Calculated properties

Ti₄FePd₃ (P4/mmm, no. 123), (110) facet, 4.0 Å thick layer by DFT (PBEsol) -> mean density of states in a window of roughly ±0.2 eV centred on E_F 1.062 states/eV per atom, spin polarization near E_F 9.98 %, maximum site-projected spin moment 0.768 Bohr magnetons
Fe4Co (P-3m1), (10-10) surface, 6.3 Å film by HSE06 hybrid DFT -> mean density of states in a window of roughly ±0.2 eV centred on E_F 0.402 states/eV per atom, spin polarization near E_F -44.86 %, maximum site-projected spin moment 3.194 Bohr magnetons
VPd (P4/mmm), (110) surface, 9.4 Å film by DFT (PBEsol) -> mean density of states in a window of roughly ±0.2 eV centred on E_F 1.239 states/eV per atom
MgTaPt₂, (110)-oriented film, ~12 Å thick, outermost Mg replaced by Zn by DFT (PBEsol) -> mean density of states in a window of roughly ±0.2 eV centred on E_F 0.590 states/eV per atom
RuPt₈ (I4/mmm, no. 139), (110) facet, 5.9 Å thick layer by HISS -> mean density of states in a window of roughly ±0.2 eV centred on E_F 0.656 states/eV per atom
Mo₂PtC (P3̄m1, no. 164) by r2SCAN+SOC -> mean density of states in a window of roughly ±0.2 eV centred on E_F 0.715 states/eV per atom, average v_F 4.208 10⁵ m/s
HfZrCSb (P3̄m1, no. 164), (112̄0) facet, 6.8 Å thick layer by DFT (PBEsol) -> mean density of states in a window of roughly ±0.2 eV centred on E_F 0.506 states/eV per atom
MgTiIrPt (I4̄m2, no. 119), (100) facet, 8.3 Å thick layer by r2SCAN+SOC -> mean density of states in a window of roughly ±0.2 eV centred on E_F 0.690 states/eV per atom
Hf6Sn2Ge (P-62m), (10-10) surface, 6.5 Å film by r2SCAN meta-GGA -> mean density of states in a window of roughly ±0.2 eV centred on E_F 1.170 states/eV per atom
Ba3Ga2Ge2 (Immm), (010) surface, 12.4 Å film by r2SCAN meta-GGA -> mean density of states in a window of roughly ±0.2 eV centred on E_F 0.528 states/eV per atom
Pd₂Au₃In₂ (C2/m, no. 12) by DFT (PBEsol) -> mean density of states in a window of roughly ±0.2 eV centred on E_F 0.303 states/eV per atom
TaSn₂ (I4/mcm, no. 140), (101) facet, 10.8 Å thick layer by r2SCAN meta-GGA -> mean density of states in a window of roughly ±0.2 eV centred on E_F 0.521 states/eV per atom
CaPdPtGe₂ (I4̄m2, no. 119), (100) facet, 8.6 Å thick layer by HSE06 hybrid DFT -> mean density of states in a window of roughly ±0.2 eV centred on E_F 0.398 states/eV per atom
AuCu₂ (I4/mmm, no. 139) by DFT-LDA -> mean density of states in a window of roughly ±0.2 eV centred on E_F 0.309 states/eV per atom, average v_F 10.02 10⁵ m/s
Mg₂Pd₃Sb (P3̄m1, no. 164), (101̄0) facet, 3.9 Å thick layer by DFT-LDA -> mean density of states in a window of roughly ±0.2 eV centred on E_F 0.528 states/eV per atom
CuSnSb (P3m1, no. 156) by HSE06 hybrid DFT -> mean density of states in a window of roughly ±0.2 eV centred on E_F 0.338 states/eV per atom, average v_F 11.36 10⁵ m/s